First-principles data

* silicon (001) (clean, 2x1 reconstruction), band of the Si-P stretch of PH2 bonded to Si (mixed with the skeletal bend at Si bonded to C, P and two Si; skeletal bend at CH bonded to three Si; one mode per cell) at the reacting site after the step PH3(g) → PH2* + H* (at the two atoms of one dimer (bare Si and bare C)), cell area 2.4 nm²: PBEsol (remark: not checked against measurements; the product may have lower forms; less sure, as it couples to atoms that were held) infrared intensity (per cell, field normal to the surface) 4.7 km/mol